First-principles data

[HSE06] sapphire (Al₂O₃), Zn at the Al position adjacent to Zn at the Al position, charge +1, spin 3/2, about C1 symmetry, nucleus: O with 3 Al at 1.88 to 2.01 Å and 1 Zn at 2.08 Å, 2.78 Å from the atom with the most spin (remark: the ground state is unsure): net p-electron spin within the atom's projector augmented-wave sphere = 0.284 electrons
[PBEsol ΔSCF on r²SCAN+rVV10 geometries] amorphous SiO2 with 4.1 F per nm², F atom (in CF2; bonded to C; one of 2 alike) of reacted CF2 (inserted into a surface Si-O bond), coverage 0.69 per nm² (remark: not checked against measurements; one small patch, and a learned potential made the glass; the surface is metastable, as it has a lower form; other products may be lower): F 1s core-electron binding energy shift (ΔCEBE) relative to F bound to C in an isolated CF₂ molecule = -2.71 eV
[PBE0-D3(BJ)/SMD//B3LYP-D4] Si-O bond scission in Si(CH₃)(OH)₂-OSi(OH)₃ (low-k OSG cluster model) by aqueous HF in the presence of HCl, 3 further explicit waters, etchant at 1 mol/L, its parts already together, associative path (remark: this method missed its lab check; in ωB97M-V/SMD it lies below a neighboring minimum, so is no barrier from that side): free energy of the third transition state (Si-O bond breaking with hydrogen transfer) with respect to the isolated reactants at 25 °C = 40.8 kJ mol⁻¹
[r²SCAN-D4//ωB97X-D3(BJ) (ωB97X-V for some structures)] vapor-phase GeH₂ insertion into a bond of WF₆ producing W(GeH₂F)F₅ (remark: the same calculation in ωB97M-V missed its lab check on activation energies): relative enthalpy ΔH of the singlet TS in step 2 of 2 at 298 K (separated reactants as zero) = -63.3 kJ mol⁻¹
[r²SCAN+rVV10//rev-vdW-DF2] the reaction Ru(C6H6)(chd)(g) + 6 Al(C2H5)3(g) → RuAl6(s) + 2 C6H6(g) + 9 C2H4(g) + 9 C2H6(g) + H2(g), chd: 1,3-cyclohexadiene (remark: this method missed its lab check, putting depositions too far uphill): electronic contribution to the reaction energy = -1.78 eV, reaction Gibbs energy at 200 °C with all gaseous species at partial pressures of 1 bar = -10.60 eV, reaction Gibbs energy at 300 °C with all gaseous species at partial pressures of 1 bar = -12.30 eV, reaction Gibbs energy at 400 °C with all gaseous species at partial pressures of 1 bar = -13.95 eV
[r²SCAN] amorphous In-Ga-Zn oxide (In:Ga:Zn = 10:1:1), O atom (neighbours In at 2.07 Å (which has 5 O), In at 2.18 Å (6 O), In at 2.18 Å (6 O); 1.93 Å from the defect) at an O vacancy (charge +2; the missing O was bonded to 4 In; nearest metals In at 2.1 Å, In at 2.2 Å, In at 2.5 Å, In at 2.7 Å and In at 3.0 Å) (remark: such values missed their lab check; a learned potential made the glass; includes a lasting rearrangement of the glass): ¹⁷O C_Q = 4.22 MHz, EFG tensor asymmetry = 0.37
[r²SCAN] Hf at the Σ17 (530)[001] symmetric tilt grain boundary in bcc Mo, substituting for Mo 2.6 Å from the boundary plane, one solute atom per 0.87 nm² (remark: this method missed its lab check): impurity segregation energy with respect to the substitutional position in bulk Mo (negative = attractive) = 0.26 eV
[PBE0-D3(BJ)//ωB97X-D3(BJ)] gas-phase ligand exchange between WOF₄ and SiH(CH₃)₃ to form WH(O)F₃ and SiF(CH₃)₃ (remark: not checked against measurements): enthalpy of reaction at 298 K = -18.0 kJ mol⁻¹
[r²SCAN on HSE06 geometries] rutile GeO₂, Mo at the Ge position, charge +1, spin 1/2, about D2h symmetry, nucleus: Ge with 6 O at 1.87 to 1.94 Å, 3.47 Å from the atom with the most spin, mean of 4 alike (remark: the isotropic part lacks core polarization): isotropic ⁷³Ge hyperfine constant = -10.6 MHz, ⁷³Ge anisotropic hf coupling A_aniso (A∥ = A_iso + 2A_aniso) = -0.41 MHz
[r²SCAN molecular dynamics] bare MgO(100) surface, one impact of a neutral 50 eV Ar atom, incident along the normal, aimed at a point 0.1 Å from the highest Mg atom, on a line that passes 0.10 Å from Mg at the top and 0.09 Å from O 2.1 Å below the top, slab at 0 K (remark: not checked against measurements; one trajectory, not a mean): final number of broken substrate bonds = 0.00
[rev-vdW-DF2//r²SCAN+rVV10] 4H-SiC(0001̄) terminated by one H per top-layer C atom, after adsorption of 2.0 HF nm⁻², removal of one surface atom as SiF(g), 0.98 nm² cell (remark: not checked against measurements; a rebuilt layer, which a real surface needn't reach; an upper bound; on the hexagonally stacked one of this polytype's two terraces): energy required for removal at the least strongly held site found, any ligands being taken from the surface = 8.76 eV
[r²SCAN] P vacancy near the pseudomorphic In₀.₅Ga₀.₅P/GaAs(001) interface, 3.5 Å into the In0.5Ga0.5P from interface 1, at a site bonded to 2 Ga + 2 In (remark: one site in one model; one charge is only metastable; includes a wider rearrangement of the stack; not converged with the cell's size; the same calculation in HSE06 missed its lab check): E(-1/-3) − E_V, with E_V of GaAs = 1.06 eV, E(-2/-3) − E_V, with E_V of GaAs = 1.06 eV
[PBEsol with a finer k-mesh on r²SCAN+rVV10 geometries] shorted capacitor of wurtzite Al0.67Sc0.33N (0001) on Pt(111) and under Ti(0001), 8 cation planes thick, ordered alloy with zigzag chains of the rarer cation, fcc Pt and hcp Ti strained to fit the film, single domain, polarized away from the top interface (remark: the same calculation in HSE06 missed its lab check; an electrode reconstructed; an interface reacted): n-type Schottky barrier with polarisation pointing away from the interface = 0.87 eV, electron Schottky barrier height with polarization pointing toward the interface = 1.95 eV, hole barrier height for polarization directed away from the interface = 2.14 eV, p-type Schottky barrier with polarisation pointing towards the interface = 1.05 eV
[r²SCAN+rVV10//rev-vdW-DF2] Al–ligand bond scission in Al(N(CH₃)₂)Cl* yielding AlCl* and N(CH₃)₂* on the Al/Ru-terminated (110) surface of RuAl (remark: the same calculation in rev-vdW-DF2 missed its lab check; the slab's lower magnetic state isn't used): activation energy (E_a) relative to the adsorbed reactant state = 0.46 eV
[r²SCAN] amorphous 1:2:1 indium-gallium-zinc oxide, O atom (bonded to 2 Ga and 1 Zn; 3.03 Å from the defect) at an O vacancy (charge +2; the missing O was bonded to 2 Ga and 1 Zn; nearest metals Ga at 1.9 Å, Zn at 2.3 Å, Ga at 2.6 Å, Zn at 3.2 Å and Zn at 3.2 Å) (remark: not checked against measurements; a learned potential made the glass; without the cell's charged background, about 0.2 eV higher per unit of positive charge; with the core hole its sign may differ): O 1s binding energy shift without final-state effects, relative to the O average in the defect-free film = 0.77 eV, initial-state ΔBE(O 1s) vs. the same atom without the defect = 0.65 eV
[HSE06+rVV10 on r²SCAN+rVV10 geometries] one Cr atom on free-standing monolayer 1T-SnS2 with two S vacancies, one in each face and as close as they can be (remark: the same calculation in r2SCAN+rVV10 missed its lab check; a lower state that displaces an atom of the sheet isn't counted): binding energy at the most stable site, relative to the free atom (positive = bound) = 3.19 eV, energy of the lowest-energy site referenced to the adatom on the pristine sheet = -0.39 eV
[r²SCAN] interstitial Rh in amorphous CaMgSi₂O₆, charge +2, mean over cells' lowest sites (remark: this method missed its lab check; a learned potential made the glass): nearest-neighbor distance of Rh = 2.04 Å
[r²SCAN+rVV10] bare TiN(100), surface Ti atom (bonded to 5 N, and to Si of the adsorbate; 0.1 Å below the adsorbate-free surface's top heavy atom) beside reacted SiI4 (split into I3Si (on Ti) and I (on Ti)), coverage 0.86 per nm² (remark: other products may be lower): smallest bond length d(Ti–N) = 2.08 Å, longest Ti–N bond length = 2.15 Å, Ti(surface)-Si(adsorbate) bond distance = 2.62 Å
[rev-vdW-DF2] clean GaN(101̄0), ordered monolayer of the amine C8H19N (R-NH2 → RNH2*, R = octyl), 3.04 molecules per nm², 1 per cell (remark: not checked against measurements; protons moved, so the layer isn't quite the equation's product): reaction energy per molecule relative to the uncoated surface and gas-phase molecules (negative = favorable) = -2.68 eV, ΔE_rxn per unit area (vs uncoated surface + gas, negative if exothermic) = -8.1 eV/nm²
[r²SCAN] an extra Be atom in amorphous Ta39Al14N47, relaxed from the largest voids, mean over sites (remark: a learned potential made the glass): atomic magnetic moment of Be at a local energy minimum = 0 Bohr magnetons, shortest Be–X distance (X = any atom), relaxed geometry = 1.65 Å
[r²SCAN ΔSCF] cubic Y₂O₃, vacant O site adjacent to Ca at the Y position, charge -1, on the Y site with 6 O at 2.28 Å, atom: Y with 5 O at 2.22 to 2.37 Å, 2.3 Å from the defect (remark: such values missed their lab check, which had only other elements): Y 3d BE shift referenced to the same crystallographic site in the pristine host = -0.96 eV, ΔE_B(Y 3d) relative to the perfect-crystal Y site average = -0.99 eV, initial-state component of the yttrium 3d XPS chemical shift, referenced to the same crystallographic site in the defect-free host = -0.37 eV, ΔE_B(Y 3d) due to final-state effects (vs. the same site in the pristine host) = -0.59 eV
[r²SCAN + T-matrix and Boltzmann transport] zinc-blende AlP (F4̄3m), Ta at the Al position, charge +2, no free-carrier scattering, 1e20 defects/cm³ (remark: this method missed its lab check on dopants that give free carriers): average mass-only phonon-defect scattering rate at 1 THz = 1.6 ns⁻¹, average mass-only phonon-defect scattering rate at 1.5 THz = 17 ns⁻¹, average mass-only phonon-defect scattering rate at 2 THz = 240 ns⁻¹, average mass-only phonon-defect scattering rate at 3 THz = 120 ns⁻¹, average mass-only phonon-defect scattering rate at 4 THz = 68 ns⁻¹, average mass-only phonon-defect scattering rate at 6 THz = 67 ns⁻¹
[r²SCAN+rVV10] CdI2-type HfS₂, Na at the Hf position: nearest-neighbour Na–S distance, charge state +1 = 2.69 Å, displacement of Na from the lattice site in charge state +1 = 2.44 Å, nearest-neighbour Na–S distance, charge state -2 = 2.68 Å, displacement of Na from the lattice site in charge state -2 = 0.04 Å, nearest-neighbour Na–S distance, charge state -3 = 2.69 Å, displacement of Na from the lattice site in charge state -3 = 0.01 Å
[PBEsol ΔSCF on r²SCAN+rVV10 geometries] bare monoclinic ZrO2(-111), C atom (bonded to 2 H, C and Zn, and to Zr of the surface) of intact adsorbed ZnEt2, coverage 0.75 per nm² (remark: not checked against measurements): core-level C 1s binding-energy shift relative to C bonded to 2 H, C and Zn in gaseous ZnEt2 = -0.94 eV